Computed values

Crystal & Space group & Functional & Result & lab value \\
\hline
beta-divanadium pentoxide & No. 11 & r²SCAN & electronic permittivity 6.11 & V2O5 (Pmmn): electronic permittivity 4 \\
trigonal Zn₄TiMo₆N₁₂ & No. 149 & r²SCANh & electronic permittivity 13.56; lowest optical vibration at Γ 63 cm⁻¹; highest vibration at Γ, with the longitudinal shift 766 cm⁻¹ & - \\